Simulation summary

PET-OMAD-S (machine-learned potential) gives CdPbSeTe (R3m) a lowest optical phonon at the zone centre (negative if imaginary) of 12.99 cm⁻¹.